Simulation summary

rutile GeO2 (space group #136), N replacing O (N_O), minimum-energy configuration at every charge state by HSE06 (remark: not checked against measurements) → relaxation volume of the defect with charge 0 2.1 Å3
amorphous HfO2 with 6.7×10¹⁴ F atoms/cm², ligand transfer F* + Hacac → acac* + HF, which hands acac to a top Hf atom (originally bonded to 5 F and 1 O), 1.19 nm² surface cell by rev-vdW-DF2//r2SCAN+rVV10 (remark: not checked against measurements; one patch of a glass that a learned potential made; the product has a lower form; the surface is metastable, as it has a lower form) → net reaction energy including product desorption, relative to the separated reactants 0.36 eV, desorption energy of the volatile product 0.91 eV